Simulation summary

Hf3 O8 Zr1 (space group Pmm2), neutral oxygen vacancy (site 3 of 6), 24 atoms per supercell, pure elements as reference / GGA-PBEsol (remark: doubtful) / energy of formation 6.3 eV